DFT results

We ran HSE on the monoclinic K₂MgGeS₄(100) surface (space group C2, monoclinic) (7.1-Å-thick slab) and found that its ionization energy is 5.33 eV.